[B2GP-PLYP-D3(BJ)//ωB97X-D3(BJ)] the gas-phase dissociative electron attachment e⁻ + SiCl2(NCO) → SiCl2 + NCO⁻ (remark: not checked against measurements): thermochemical reaction threshold ΔE(0 K) = -0.28 eV
[scalar-relativistic CCSD(T)] Li–Y pair (neutral atoms, isolated), lowest electronic state found, relative to the separate atoms (remark: not checked against measurements): energy relative to the separated atoms at R = 0.35 Å = 753.9 eV, energy relative to the separated atoms at R = 0.4 Å = 548.4 eV, energy relative to the separated atoms at R = 0.45 Å = 403.2 eV, energy relative to the separated atoms at R = 0.5 Å = 301.3 eV, energy relative to the separated atoms at R = 0.6 Å = 176.9 eV, energy relative to the separated atoms at R = 0.7 Å = 111.2 eV
[r2SCAN+rVV10] B-substituted wurtzite GaN (16.7% cation-site substitution), (0001) film at +3% biaxial strain, one quasi-random Ga40B8N48 cell, lowest unconstrained path found for polarization reversal in 48 formula units: VTS per cation = 22.06 Å^3, c/a (TS) = 1.611, calculated E_gap (at the transition state) = 1.58 eV
[GGA-PBEsol] zinc-blende AlAs (#216), oxygen interstitial defect, charge -2: shortest O–Al distance around O (×4) = 1.98 angstrom, k_stretch(O–Al) for the 4 nearest Al atoms = 1.7 eV/Å², shortest O–As distance around O (×6) = 2.99 angstrom, k_stretch(O–As) for the 6 nearest As atoms = 2.3 eV/Å²
[r2SCAN+rVV10] porous carbon-doped oxide (SiCOH) with a methyl-to-silicon ratio of 2:3 (Si27C18O45H54 supercell), one Ar atom, at one cell's bottleneck, centred 2.81 Å from the nearest atom of the undisturbed glass, closest contact Ar to H 2.88 Å, at the transition state (remark: the glass is a bond-switching model; the top is approximate, as no saddle converged): highest harmonic normal-mode frequency of the gas species with the glass network fixed = 70 cm⁻¹, 2nd highest harmonic frequency from the guest-only partial Hessian = 40 cm⁻¹
[RPBE//rev-vdW-DF2] reaction Mo(C6H6)(CO)3* → Mo(cyclo[CCHCHCHCHCH])(CO)3* + H* on Mo(110) precovered with 11.4 O per nm², 1.75 nm² cell (remark: the layer has a lower arrangement that the search missed; the layer rearranges into a higher form than its reference, and a lower one may exist; the clean surface's cell may differ in width; it binds differently on the clean surface): TS energy shift, covered minus clean surface, gas-referenced = 4.66 eV
[harmonic transition-state theory on optB88-vdW//rev-vdW-DF2] reaction NH* → H* + N* on Mo/N-terminated β-Mo2N(001) (remark: the same calculation in rev-vdW-DF2 missed its lab check on barriers): log10 of the forward rate coefficient in s⁻¹ at 200 °C = 2.5, log10 of the forward rate coefficient in s⁻¹ at 300 °C = 4.4, log10 of the forward rate coefficient in s⁻¹ at 400 °C = 5.7, log10 of the site-normalized backward rate constant in s⁻¹ at unit coverages, 300 °C = 2.7
[HSE] Mg and Mo co-doped wurtzite AlN (6.25% and 2.08% of cation sites, respectively), stress-free, one quasi-random Al44Mg3MoN48 cell, single domain (remark: not checked against measurements): piezoelectric tensor element e33 = 1.64 C/m2, piezoelectric tensor element e31 = -0.61 C/m2, piezoelectric tensor element e15 = -0.30 C/m2, effective piezoelectric stress coefficient e31,f of a clamped film = -1.15 C/m2
[r²SCAN] low-density non-crystalline InGaZnO4 (mass density 5.53 g/cm³), Zn atom (bonded to 4 O; 3.09 Å from the defect) at interstitial H (charge -1; as H on metal; nearest metals Ga at 1.6 Å, Zn at 2.0 Å, Ga at 2.6 Å, Zn at 3.1 Å and In at 3.2 Å) (remark: not checked against measurements; a learned potential made the glass; usually not the lowest form at this charge; without the cell's charged background, about 0.2 eV higher per unit of positive charge; with the core hole its sign may differ): initial-state chemical shift of the Zn 1s binding energy from its mean in the defect-free film = -0.01 eV, initial-state chemical shift of the Zn 1s XPS binding energy from the same atom's defect-free value = -0.01 eV
[ωB97M-V//ωB97X-D3(BJ)] gas-phase dissociation LaMe2(OH)⁻ → LaMe2⁻ + OH (remark: not checked against measurements): dissociation energy at 0 K = 5.08 eV
[r²SCAN] alpha-quartz O2Si (#154), iridium interstitial defect, in its lowest form at each charge (remark: the supercell may bias an open shell's anisotropy; not checked against measurements): P_min (q = 0), lowest principal value of the elastic dipole tensor Pij (P > 0 for expansion) = 1.1 eV, second-largest principal component of the elastic dipole tensor for charge state 0 (positive if the defect expands the lattice) = 3.0 eV, largest eigenvalue of the defect force-dipole tensor at charge 0 (positive when the defect expands the lattice) = 17.1 eV
[optB88-vdW//rev-vdW-DF2] loss of a C atom from CCC* to the Al-terminated RuAl(100) surface, leaving C2* + C* (remark: not checked against measurements): reaction energy at infinite separation of the adsorbed species = 0.09 eV
[r²SCAN] zinc-blende GeSi (#216), sodium interstitial defect, an ordered alloy, in the lowest form on its migration path (remark: not checked against measurements): principal value of the isotropic elastic dipole tensor, P, for q = +1 and EF = E_VBM (positive = expansive) = 8.7 eV
[r2SCAN ΔSCF on HSE06 geometries] HfO2/SiO2/Si0.75Ge0.25(001) (channel strained to Si), Si atom (bonded to 4 Si at 2.34 to 2.36 Å; 2.6 Å from the defect's centre; 7.2 Å into the Si0.75Ge0.25 from the Si0.75Ge0.25/SiO2 interface at the channel's lower face) at interstitial H (charge -1; 7.5 Å into the Si0.75Ge0.25 from the Si0.75Ge0.25/SiO2 interface at the channel's lower face) in a stack (remark: atoms' shifts narrowly missed their lab check; one small model of the interface; the alloy is an ordered stand-in; the frozen core made Si's shifts 12% too large in test molecules): Si 2p binding energy shift with respect to the same atom without the defect = -0.48 eV
[HSE] zinc-blende SeZn (#216), phosphorus atom occupying a selenium lattice site (remark: not checked against measurements): 300 K emission peak width (FWHM) for capture of a CBM electron by the 0 charge state = 0.32 eV
[B3LYP-D4/C-PCM] the second intermediate in the aqueous cleavage of the Si-N bond of Si(NH2)3-NHSi(NH2)3 (a cluster model of silicon nitride) by water, 3 further explicit waters, in pure water, associative path; at this point: adduct: d(Si–N) for the bond to the leaving group = 2.049 angstrom, length of the new Si-O bond = 1.606 angstrom, new bond–leaving group bond angle = 93 °
[RPBE//r2SCAN+rVV10] H-covered In0.5Ga0.5P(001)-2×2, reaction In(CH3)3(g) + H* → In(CH3)2* + CH4(g) (exchange with a surface group; the molecule's C atom bonds to the surface group's H atom, and the rest of the molecule stays on the surface) at a surface P atom, one H on each dimer, 1.28 nm² cell (remark: not checked against measurements; one random arrangement of the alloy): barrier height referenced to the adsorbed state = 0.58 eV, transition state energy with respect to the isolated reactants = 0.63 eV, backward barrier from the adsorbed products = 1.30 eV, effective energy barrier including the desorption step (largest climb from any state to any later state) = 0.63 eV
[rev-vdW-DF2] the reaction Al(Me-amd)(C2H5)* → Al(Me-amd)* + C2H5* on Al/Rh-terminated RhAl(110), Me-amd: N,N'-dimethylacetamidinate (remark: this method missed its lab check): activation barrier relative to the adsorbed reactant = 0.68 eV
[LC-ωPBE-D3(BJ)/SMD//B3LYP-D4] Si(CH3)3-OSi(CH3)3(aq) hydrolysis via Si–O scission, 3 further explicit waters, in pure water, direct path with no adduct (remark: this method missed its lab check): complexation free energy at 25 °C (reactant complex minus separated reactants) = 20.5 kJ/mol, free energy of activation (ΔG‡) measured from the separate reactants for replacing one Si-O bond by a new Si-O bond with 4 hydrogen transfers at 25 °C = 164.0 kJ/mol, Gibbs free energy of the product complex relative to the separated reactants at 25 °C = 29.8 kJ/mol
[LC-ωPBE-D3(BJ)/SMD//B3LYP-D4 with no outer waters] aqueous conversion of [Cu(C2H4NO2)(H2O)3]⁺ (square pyramidal, doublet, ligand bound by 1 O on N and 1 carbonyl O, protonated at amide N) to [Cu(C2H4NO2)(H2O)2]⁺ (square planar, doublet, ligand bound by 1 O on N and 1 carbonyl O, protonated at amide N), balanced by liquid water; ligand, in any protonation state: acetohydroxamate (remark: not checked against measurements): ΔG° at 25 °C = 3.4 kJ/mol
[LAK on r2SCAN geometries] a-InGaZnO (In:Ga:Zn = 1:3:2), Ga atom (bonded to 4 O at 1.81 to 1.87 Å) (the lower in coupling of 2 such), defect-free, quenched sample 4 (remark: such values missed their lab check; a learned potential made the glass): quadrupole interaction constant C_Q of the ⁷¹Ga nucleus = -11.0 MHz
[HSE06 (partly with r2SCAN force constants) + T-matrix and Boltzmann transport] wurtzite BeO (P63mc), Mg on Be's site, charge -2, no free-carrier scattering, 1e20 defects/cm³, averaged over directions (remark: the same calculation in r2SCAN missed its lab check on dopants that give free carriers; the defect's scattering is probably a little low): lattice thermal conductivity at 300 K with defect scattering from force-constant changes only = 98.7 W m⁻¹ K⁻¹
[harmonic transition-state theory on RPBE//rev-vdW-DF2] the reaction HCHO* → HCO* + H* on Al-terminated Al3Ti(110): log10 of the forward rate coefficient in s⁻¹ at 200 °C = 5.5, log10 of the forward rate coefficient in s⁻¹ at 300 °C = 6.9, log10 of the forward rate coefficient in s⁻¹ at 400 °C = 7.9, log10 of the site-normalized backward rate constant in s⁻¹ at unit coverages, 300 °C = 10.2, base-10 logarithm of the reactive sticking coefficient at 300 °C = -3.9
[r²SCAN] Sn substituting for Ni at the Σ3 (112)[1-10] symmetric tilt grain boundary in CsCl-type NiAl, 1.24 solute atoms per nm² (remark: not checked against measurements): segregation energy at the most favourable site relative to the corresponding bulk NiAl site, negative if bound = -0.76 eV
[PBEsol (partly with r2SCAN force constants) + T-matrix and Boltzmann transport] 3C-CSi (#216), lithium atom occupying a silicon lattice site, neutral, 3 unpaired electrons, 1e20 defects/cm³, 300 K, relaxation-time approximation (remark: the same calculation in r2SCAN missed its lab check; leaves out scattering by the defect's spin or reorientation; may not be converged in the phonon mesh; the change in the bonds probably reaches beyond the atoms calculated; from a small supercell, whose images affect the defect strongly): ν at 50% cumulative κL = 2.8 THz, MFP at the 50% point of the phonon thermal conductivity accumulation function = 970 nm
[r2SCAN+rVV10] one Re atom on free-standing pristine monolayer 1H-MoS2 (remark: this method missed its lab check; a second code binds it more weakly; a lower state that displaces an atom of the sheet isn't counted): adsorption energy at the most stable site, relative to the isolated atom (positive = bound) = 2.69 eV
[r²SCAN] cubic CaF2 (#225), (211) cleavage, fluorite-type structure, cut between atomic planes 1.11 Å apart, with Ca and F outermost on both sides (remark: on a k-mesh that may miss the band edges): calculated energy gap Eg with the separation across the cleavage plane rigidly increased by 0.15 Å = 7.98 eV, calculated energy gap Eg with the separation across the cleavage plane rigidly increased by 0.3 Å = 7.80 eV, calculated energy gap Eg with the separation across the cleavage plane rigidly increased by 0.45 Å = 7.55 eV, calculated energy gap Eg with the separation across the cleavage plane rigidly increased by 0.6 Å = 7.27 eV, calculated energy gap Eg with the separation across the cleavage plane rigidly increased by 0.8 Å = 6.88 eV, calculated energy gap Eg with the separation across the cleavage plane rigidly increased by 1.05 Å = 6.39 eV
[r2SCAN-D4/SMD//B3LYP-D4 with no outer waters] reaction [Cu(H2O)4]⁺ + I⁻ ⇌ [CuI(H2O)3] + H2O in aqueous solution (remark: the same calculation in ωB97M-V/SMD missed its lab check; the method's mean absolute error on like measurements is 8.8 log units): base-10 logarithm of the binding constant K at 25 °C = 10.7
[r2SCAN+rVV10] clean β-Si3N4(0001) surface, surface N atom (bonded to H and 2 Si; 0.3 Å below the adsorbate-free surface's top heavy atom) beside reacted EtOH (split into C2H5O (on Si) and H (on N)), coverage 0.67 per nm² (remark: the surface is metastable, as it has a lower form; other products may be lower): r(N-H) = 1.01 angstrom, r(N-Si) = 1.71 angstrom
[r2SCAN+rVV10] hexagonal wurtzite Al0.75Sc0.25N with compensating cation and N vacancies at sublattice site fractions of 4.17% and 4.17% respectively, stress-free, one quasi-random Al34Sc12N46 cell, uniform polarization reversal through the layered hexagonal structure: VTS per cation = 21.55 Å^3, c/a (TS) = 1.308, calculated E_gap (at the transition state) = 1.57 eV
[optB88-vdW//r2SCAN+rVV10] wz-CoO(0001) with 5.7 bridging OH nm⁻², as a model of the native oxide on cobalt, tricarbonyl(trimethylenemethane)ruthenium adsorbed on a full inhibitor layer of acetic acid (bound by AcOH + OH* → C2H3O2* + H2O; 5.7 per nm²), less one molecule per cell,, 1.40 nm² cell (remark: not checked against measurements; this method nearly closes the oxide's gap): molecular adsorption energy (negative if bound) = -0.87 eV
[r²SCAN] W-doped In2O3 (Ia-3, 9.5×10²⁰ cm⁻³, 3.12% of In sites substituted), periodic array of neutral dopants, site beside 6 O, at the undoped r2SCAN lattice, site symmetry 2, no spin-orbit coupling (remark: the same calculation in HSE06 missed its lab check; another form is close in energy, and other methods may prefer it): optical bandgap increase with EF raised rigidly in the undoped host bands to give the same electron count = 1.221 eV, rigid-band electron optical effective mass of the undoped host at equal carrier density = 0.389 mₑ, unscreened plasma energy of the undoped host in the rigid-band approximation at the same electron concentration = 1.84 eV